Simulation summary

Compound; Symmetry; System; Method; Calculated band gap [eV]
HfTiZr2S6Se2; Cm; -; HSE06+D3; 1.2
tetragonal ordered BeS0.5Se0.5; P-4m2, No. 115; -0.8% [110] uniaxial strain; r2SCAN0; 4.3